{"formula": "La5N4H", "sg": "C2/m", "xc": "isotropic Eliashberg theory in r2SCAN", "T_c from the isotropic Eliashberg equations using r2SCAN with any SOC correction applied [K]": 1.0}